When CsRbThBaS<sub>4</sub> (P2/m, No. 10) is calculated with GGA-PBEsol, the polycrystalline shear modulus in the Voigt-Reuss-Hill approximation is 20.20 GPa, the Young's modulus E in the Hill approximation is 51.23 GPa, the Voigt-Reuss-Hill Poisson ratio ν<sub>VRH</sub> is 0.268, the isotropic aggregate V<sub>P</sub> is 3.701 km s⁻¹ and the transverse acoustic velocity v<sub>T</sub> in polycrystalline form is 2.083 km s⁻¹. We ran PET-OMat-S (machine-learned potential) on Co<sub>2</sub>NiAl<sub>3</sub> (C2/m, No. 12) and found that its polycrystalline shear modulus in the Voigt-Reuss-Hill approximation is 70.80 GPa, its Young's modulus E in the Hill approximation is 183.8 GPa, its Voigt-Reuss-Hill Poisson ratio ν<sub>VRH</sub> is 0.298, its isotropic aggregate V<sub>P</sub> is 6.486 km s⁻¹, its transverse acoustic velocity v<sub>T</sub> in polycrystalline form is 3.479 km s⁻¹ and its elastic Debye temperature θ<sub>D</sub> is 502.7 K. When BaZn3Si (I4mm) is calculated with PET-MAD-S 1.6 (machine-learned potential), the polycrystalline shear modulus in the Voigt-Reuss-Hill approximation is 30.91 GPa, the Young's modulus E in the Hill approximation is 78.08 GPa, the C11 is 95.70 GPa, the C12 is 25.60 GPa, the C13 is 44.20 GPa and the C33 is 74.88 GPa. We ran PBEsol+D3(BJ) on CsGeO<sub>6</sub>I (P312, No. 149) and found that its polycrystalline shear modulus in the Voigt-Reuss-Hill approximation is 28.92 GPa, its Young's modulus E in the Hill approximation is 75.01 GPa, its C11 is 165.2 GPa, its C12 is 74.06 GPa and its C13 is 21.59 GPa. When CsAgSeF<sub>6</sub> (P312, No. 149) is calculated with GGA-PBEsol, the polycrystalline shear modulus in the Voigt-Reuss-Hill approximation is 6.03 GPa, the Young's modulus E in the Hill approximation is 16.53 GPa, the C11 is 38.73 GPa, the C12 is 29.66 GPa and the C13 is 13.86 GPa. We ran PET-OMAD-S (machine-learned potential) on HfSeH<sub>2</sub> (R3m, No. 160) and found that its polycrystalline shear modulus in the Voigt-Reuss-Hill approximation is 95.15 GPa, its Young's modulus E in the Hill approximation is 227.5 GPa, its C11 is 269.9 GPa, its C12 is 59.81 GPa, its C13 is 45.80 GPa and its C33 is 277.6 GPa. When In<sub>8</sub>Bi<sub>3</sub>P<sub>5</sub> (I-4m2, No. 119) is calculated with GGA-PBEsol, the polycrystalline shear modulus in the Voigt-Reuss-Hill approximation is 20.28 GPa, the Young's modulus E in the Hill approximation is 53.68 GPa, the maximum zone-centre vibrational frequency of the computational cell is 286.5 cm-1, the energy of mixing ΔE<sub>mix</sub> (reference states: InP and InBi, both in space group F-43m) is 81.65 meV atom⁻¹, the Voigt-Reuss-Hill Poisson ratio ν<sub>VRH</sub> is 0.324 and the isotropic aggregate V<sub>P</sub> is 3.615 km s⁻¹. When CaInAuAl (Cmc2<sub>1</sub>, No. 36) is calculated with PET-OMat-S (machine-learned potential), the polycrystalline shear modulus in the Voigt-Reuss-Hill approximation is 29.67 GPa, the Young's modulus E in the Hill approximation is 76.06 GPa, the Voigt-Reuss-Hill Poisson ratio ν<sub>VRH</sub> is 0.282, the isotropic aggregate V<sub>P</sub> is 3.719 km s⁻¹, the transverse acoustic velocity v<sub>T</sub> in polycrystalline form is 2.050 km s⁻¹ and the elastic Debye temperature θ<sub>D</sub> is 241.8 K. We ran SevenNet-l3i5 (machine-learned potential) on Rb<sub>2</sub>CaPbO<sub>4</sub> (P2/m, No. 10) and found that its polycrystalline shear modulus in the Voigt-Reuss-Hill approximation is 35.38 GPa, its Young's modulus E in the Hill approximation is 89.94 GPa, its maximum zone-centre vibrational frequency of the computational cell is 448.3 cm-1, its Voigt-Reuss-Hill Poisson ratio ν<sub>VRH</sub> is 0.271, its isotropic aggregate V<sub>P</sub> is 4.442 km s⁻¹ and its transverse acoustic velocity v<sub>T</sub> in polycrystalline form is 2.490 km s⁻¹. We ran SevenNet-l3i5 (machine-learned potential) on AgLaCoAl<sub>2</sub> (P4/mmm, No. 123) and found that its polycrystalline shear modulus in the Voigt-Reuss-Hill approximation is 26.16 GPa, its Young's modulus E in the Hill approximation is 70.81 GPa, its C11 is 194.1 GPa, its C12 is 35.93 GPa, its C13 is 18.68 GPa and its C33 is 191.2 GPa. When Hf<sub>2</sub>IrAl<sub>3</sub> (R-3m, No. 166) is calculated with MACE-MPA-0 (machine-learned potential), the polycrystalline shear modulus in the Voigt-Reuss-Hill approximation is 81.31 GPa, the Young's modulus E in the Hill approximation is 206.3 GPa, the C11 is 240.8 GPa, the C12 is 96.43 GPa, the C13 is 99.14 GPa and the C33 is 268.7 GPa. When Mn₂FeMoO₆ (No. 146) is calculated with r²SCAN (remark: doubtful), the polycrystalline shear modulus in the Voigt-Reuss-Hill approximation is 58.37 GPa, the Young's modulus E in the Hill approximation is 159.1 GPa, the C11 is 267.4 GPa, the C12 is 160.2 GPa, the C13 is 152.7 GPa and the C33 is 270.7 GPa. When VFeRhPt (Pmmm) is calculated with PET-OMat-S (machine-learned potential), the polycrystalline shear modulus in the Voigt-Reuss-Hill approximation is 112.5 GPa, the Young's modulus E in the Hill approximation is 262.5 GPa, the Voigt-Reuss-Hill Poisson ratio ν<sub>VRH</sub> is 0.167, the isotropic aggregate V<sub>P</sub> is 4.762 km s⁻¹, the transverse acoustic velocity v<sub>T</sub> in polycrystalline form is 3.011 km s⁻¹ and the elastic Debye temperature θ<sub>D</sub> is 413.8 K. When Zr<sub>3</sub>TiN<sub>4</sub>O<sub>2</sub> (Cm, No. 8) is calculated with MACE-MPA-0 (machine-learned potential), the polycrystalline shear modulus in the Voigt-Reuss-Hill approximation is 72.38 GPa, the Young's modulus E in the Hill approximation is 188.3 GPa, the maximum zone-centre vibrational frequency of the computational cell is 622.1 cm-1, the Voigt-Reuss-Hill Poisson ratio ν<sub>VRH</sub> is 0.301, the isotropic aggregate V<sub>P</sub> is 7.091 km s⁻¹ and the transverse acoustic velocity v<sub>T</sub> in polycrystalline form is 3.784 km s⁻¹. When CsBa<sub>2</sub>O<sub>6</sub>I (R3, No. 146) is calculated with SevenNet-0 (machine-learned potential), the polycrystalline shear modulus in the Voigt-Reuss-Hill approximation is 18.24 GPa, the Young's modulus E in the Hill approximation is 48.29 GPa, the C11 is 73.66 GPa, the C12 is 31.29 GPa, the C13 is 31.33 GPa and the C33 is 74.95 GPa. We ran PET-OMat-S (machine-learned potential) on Ca3SnS4 (P4/mmm) and found that its polycrystalline shear modulus in the Voigt-Reuss-Hill approximation is 35.17 GPa, its Young's modulus E in the Hill approximation is 86.88 GPa, its Voigt-Reuss-Hill Poisson ratio ν<sub>VRH</sub> is 0.235, its isotropic aggregate V<sub>P</sub> is 5.639 km s⁻¹, its transverse acoustic velocity v<sub>T</sub> in polycrystalline form is 3.319 km s⁻¹ and its elastic Debye temperature θ<sub>D</sub> is 380.4 K. When Mg2Cd3S5 (I-4m2) is calculated with r²SCAN, the polycrystalline shear modulus in the Voigt-Reuss-Hill approximation is 18.55 GPa, the Young's modulus E in the Hill approximation is 50.52 GPa, the C11 is 92.68 GPa, the C12 is 37.05 GPa and the C13 is 54.06 GPa. When BaAs2Bi (C2/m) is calculated with GGA-PBEsol, the polycrystalline shear modulus in the Voigt-Reuss-Hill approximation is 14.77 GPa, the Young's modulus E in the Hill approximation is 38.48 GPa, the Voigt-Reuss-Hill Poisson ratio ν<sub>VRH</sub> is 0.302, the isotropic aggregate V<sub>P</sub> is 2.756 km s⁻¹, the transverse acoustic velocity v<sub>T</sub> in polycrystalline form is 1.466 km s⁻¹ and the elastic Debye temperature θ<sub>D</sub> is 157.0 K. We ran PET-MAD-S 1.6 (machine-learned potential) on La<sub>2</sub>Ti<sub>4</sub>PdRh<sub>3</sub> (Amm2, No. 38) and found that its polycrystalline shear modulus in the Voigt-Reuss-Hill approximation is 28.23 GPa, its Young's modulus E in the Hill approximation is 77.51 GPa, its maximum zone-centre vibrational frequency of the computational cell is 313.3 cm-1, its Voigt-Reuss-Hill Poisson ratio ν<sub>VRH</sub> is 0.373, its isotropic aggregate V<sub>P</sub> is 4.379 km s⁻¹ and its transverse acoustic velocity v<sub>T</sub> in polycrystalline form is 1.971 km s⁻¹. When Ba₃HfZrSnO₉ (P3m1) is calculated with GGA-PBEsol, the polycrystalline shear modulus in the Voigt-Reuss-Hill approximation is 98.10 GPa, the Young's modulus E in the Hill approximation is 244.9 GPa, the C11 is 289.8 GPa, the C12 is 95.21 GPa and the C13 is 101.9 GPa. When Ta<sub>2</sub>NbMn<sub>3</sub>Co<sub>3</sub>Ga<sub>3</sub> (Imm2, No. 44) is calculated with MACE-MPA-0 (machine-learned potential), the polycrystalline shear modulus in the Voigt-Reuss-Hill approximation is 86.20 GPa, the Young's modulus E in the Hill approximation is 225.3 GPa, the maximum zone-centre vibrational frequency of the computational cell is 275.6 cm-1, the energy of mixing ΔE<sub>mix</sub> (reference states: TaMnCoGa and NbMnCoGa, both in space group F-43m) is -0.479 meV atom⁻¹, the Voigt-Reuss-Hill Poisson ratio ν<sub>VRH</sub> is 0.307 and the isotropic aggregate V<sub>P</sub> is 5.454 km s⁻¹. When Mg<sub>6</sub>NPSb<sub>2</sub> (Fm-3m, No. 225) is calculated with SevenNet-l3i5 (machine-learned potential), the polycrystalline shear modulus in the Voigt-Reuss-Hill approximation is 29.46 GPa, the Young's modulus E in the Hill approximation is 74.64 GPa, the C11 is 111.2 GPa, the C12 is 24.40 GPa, the C44 is 22.63 GPa and the Voigt-Reuss-Hill Poisson ratio ν<sub>VRH</sub> is 0.267. When CdZnO2 (P-4m2) is calculated with GGA-PBEsol, the polycrystalline shear modulus in the Voigt-Reuss-Hill approximation is 24.75 GPa, the Young's modulus E in the Hill approximation is 69.59 GPa, the C11 is 170.4 GPa, the C12 is 78.68 GPa, the C13 is 116.5 GPa and the C33 is 148.7 GPa. We ran MACE-MPA-0 (machine-learned potential) on Hf<sub>3</sub>Ni<sub>2</sub>IrCu<sub>3</sub>Al<sub>3</sub> (Imm2, No. 44) and found that its polycrystalline shear modulus in the Voigt-Reuss-Hill approximation is 43.73 GPa, its Young's modulus E in the Hill approximation is 120.2 GPa, its maximum zone-centre vibrational frequency of the computational cell is 294.7 cm-1, its energy of mixing ΔE<sub>mix</sub> (reference states: HfIrCuAl and HfNiCuAl, both in space group F-43m) is -3.084 meV atom⁻¹, its Voigt-Reuss-Hill Poisson ratio ν<sub>VRH</sub> is 0.374 and its isotropic aggregate V<sub>P</sub> is 4.561 km s⁻¹. We ran SevenNet-l3i5 (machine-learned potential) on Zr<sub>3</sub>RhNi<sub>2</sub> (P4/mmm, No. 123) and found that its polycrystalline shear modulus in the Voigt-Reuss-Hill approximation is 24.59 GPa, its Young's modulus E in the Hill approximation is 70.24 GPa, its C11 is 191.1 GPa, its C12 is 145.7 GPa, its C13 is 151.9 GPa and its C33 is 181.9 GPa. We ran GGA-PBEsol on Ba<sub>2</sub>MgTe<sub>2</sub>F<sub>2</sub> (P-4m2, No. 115) and found that its polycrystalline shear modulus in the Voigt-Reuss-Hill approximation is 20.95 GPa, its Young's modulus E in the Hill approximation is 53.90 GPa, its C11 is 80.34 GPa, its C12 is 20.70 GPa and its C13 is 32.52 GPa. When ZrMo2N (P4/nmm) is calculated with PET-OMAD-S (machine-learned potential), the polycrystalline shear modulus in the Voigt-Reuss-Hill approximation is 117.9 GPa, the Young's modulus E in the Hill approximation is 305.1 GPa, the C11 is 407.7 GPa, the C12 is 175.7 GPa, the C13 is 155.6 GPa and the C33 is 434.1 GPa. When CoSnSi (P2<sub>1</sub>/m, No. 11) is calculated with SevenNet-0 (machine-learned potential), the polycrystalline shear modulus in the Voigt-Reuss-Hill approximation is 26.37 GPa, the Young's modulus E in the Hill approximation is 73.19 GPa, the Voigt-Reuss-Hill Poisson ratio ν<sub>VRH</sub> is 0.388, the isotropic aggregate V<sub>P</sub> is 4.499 km s⁻¹, the transverse acoustic velocity v<sub>T</sub> in polycrystalline form is 1.927 km s⁻¹ and the elastic Debye temperature θ<sub>D</sub> is 257.1 K. When TiRhBi (F-43m, No. 216) is calculated with PET-OMat-S (machine-learned potential), the polycrystalline shear modulus in the Voigt-Reuss-Hill approximation is 34.68 GPa, the Young's modulus E in the Hill approximation is 94.67 GPa, the C11 is 164.2 GPa, the C12 is 92.99 GPa, the C44 is 34.09 GPa and the Voigt-Reuss-Hill Poisson ratio ν<sub>VRH</sub> is 0.365. We ran GGA-PBEsol on LuBiO<sub>4</sub> (P2/c, No. 13) and found that its polycrystalline shear modulus in the Voigt-Reuss-Hill approximation is 27.38 GPa, its Young's modulus E in the Hill approximation is 77.19 GPa, its Voigt-Reuss-Hill Poisson ratio ν<sub>VRH</sub> is 0.410, its isotropic aggregate V<sub>P</sub> is 4.249 km s⁻¹ and its transverse acoustic velocity v<sub>T</sub> in polycrystalline form is 1.663 km s⁻¹. When CaZrSb (P4/nmm, No. 129) is calculated with PET-OMAD-S (machine-learned potential), the polycrystalline shear modulus in the Voigt-Reuss-Hill approximation is 28.27 GPa, the Young's modulus E in the Hill approximation is 72.87 GPa, the C11 is 83.17 GPa, the C12 is 57.29 GPa, the C13 is 32.91 GPa and the C33 is 105.3 GPa. When MnIr<sub>5</sub> (Cmmm, No. 65) is calculated with MACE-MPA-0 (machine-learned potential), the polycrystalline shear modulus in the Voigt-Reuss-Hill approximation is 195.8 GPa, the Young's modulus E in the Hill approximation is 489.4 GPa, the Voigt-Reuss-Hill Poisson ratio ν<sub>VRH</sub> is 0.249, the isotropic aggregate V<sub>P</sub> is 5.435 km s⁻¹, the transverse acoustic velocity v<sub>T</sub> in polycrystalline form is 3.141 km s⁻¹ and the elastic Debye temperature θ<sub>D</sub> is 429.1 K.